Crystal & Symmetry & System & Method & Result \\
\hline
Zr2TaGe2 & P4/mbm & - & r2SCAN & density of electronic states g(E) within roughly 0.4 eV on either side of the Fermi level 0.443 states/eV per atom; G$_{Hill}$ 100.3 GPa; Young's modulus (Voigt–Reuss–Hill average) 247.9 GPa; elastic stiffness constant C$_{11}$ 298.9 GPa; elastic stiffness constant C$_{12}$ 95.15 GPa; elastic stiffness constant C$_{13}$ 98.27 GPa \\
Cu1 Ni1 Sc1 Sn1 & F$\bar{4}$3m, No. 216 & - & PBEsol & density of electronic states g(E) within roughly 0.4 eV on either side of the Fermi level 0.416 states/eV per atom \\
Co1 In4 Ni1 Sc6 & I4/mmm, No. 139 & - & optB88-vdW & density of electronic states g(E) within roughly 0.4 eV on either side of the Fermi level 0.725 states/eV per atom \\
TiV2Si6 & C222 & neutral V vacancy, 36-atom cell & HSE06 & density of electronic states g(E) within roughly 0.4 eV on either side of the Fermi level 0.275 states/eV per atom \\